Formula & System & Theory & Remark & (0/-1) charge transition level above the a-HfO$_2$ VBM [eV] \\
\hline
interstitial H atom in the vicinity of the a-HfO$_2$/a-SiO$_2$ interface & 4.0 Å into the amorphous HfO2 from interface 1, bonded to 1 O at charge +2, bonded to 3 Hf at charge -1 & TASK & one site in one model; a metastable level in HSE06; the H stays a proton, with its electrons on the stack's own atoms; its depth differs with its charge; the same calculation in HSE06 missed its lab check & 1.60 \\